a free-standing (110) film of 8 cation layers cut from tetragonal (P42/nmc) HfO2, indexed on a 3.6 × 3.6 × 5.2 Å cell, with 2 H2O taken up on each face per 26 Å² cell
functional: r²SCAN+rVV10
remark: not checked against measurements; it may have no barrier to the lower form; only metastable
excess energy over the bulk monoclinic (P21/c) polymorph and free H2O molecules at 0 K: 77.3 meV per cation
E_rel with respect to the lowest minimum located for this film: 40 meV per cation

a free-standing (010) film of 6 cation layers cut from antipolar orthorhombic (Pbca) Hf0.5Zr0.5O2, indexed on a 10.0 × 5.2 × 5.1 Å cell, Hf and Zr in alternate planes, with 5 H2O taken up on each face per 51 Å² cell
functional: r²SCAN on r²SCAN+rVV10 geometries
remark: not checked against measurements
excess energy over the bulk monoclinic (P21/c) polymorph and free H2O molecules at 0 K: -34.9 meV per cation
E_rel of the parent crystal (reference: bulk monoclinic P21/c): 40.9 meV per cation

freestanding (100)-oriented ZrO2 thin film 6 cation layers thick, cut from the ferroelectric orthorhombic Pca2_1 phase, top and bottom surfaces each with 1 adsorbed H2O per 26 Å² cell, polar direction c
functional: r²SCAN on r²SCAN+rVV10 geometries
remark: not checked against measurements
excess energy over the bulk monoclinic (P21/c) polymorph and free H2O molecules at 0 K: 151.2 meV per cation
E_rel of the parent crystal (reference: bulk monoclinic P21/c): 50.0 meV per cation